Computed values

The band of the Si-H stretch of SiH bonded to three Si (one mode per cell) at the reacting site after the step Ge2H6(g) → Ge2H5* + H* (at neighbouring atoms of two dimers in one row (bare Si and bare Ge)) on pristine Si(001)(2×1) (simulation cell of 2.4 nm²) was studied in PBEsol (remark: the product may have lower forms), where its harmonic vibrational wavenumber ν̃ equals 2069 cm⁻¹. Within PBEsol, the band of the Si-O stretch of OH bonded to Si (mixed with the motion of the slab's own bonds; one mode per cell) at the reacting site after the step O-H* + (O)2Hf(C5H5)(NMe2)* → (O)3Hf(C5H5)* + HNMe2 (earlier: HfCp(NMe2)3 binds at O-H and loses NMe2 as HNMe2, then the grafted group loses NMe2 as HNMe2 to another O-H) on amorphous SiO2 surface model (OH coverage = 4.1 nm⁻²) (simulation cell of 1.5 nm²) (remark: such values missed their lab check in r2SCAN+rVV10; one small patch, and a learned potential made the glass; the product may have lower forms) is found to have a harmonic vibrational wavenumber ν̃ of 962 cm⁻¹. Within PBEsol, the band of the Si-H stretch of SiH3 bonded to O (the highest in wavenumber of 3 such; one mode per cell) at the reacting site before the step O-SiH3* + H2O → O-SiH2(OH)* + H2 (earlier: SiH3(NiPr2) binds at O-H and loses NiPr2 as HNiPr2) on amorphous InGaZnO4 with 6.9 OH per nm² (1.2 nm² cell) (remark: such values missed their lab check in r2SCAN+rVV10; one small patch, and a learned potential made the glass) is found to have a harmonic vibrational wavenumber ν̃ of 2156 cm⁻¹.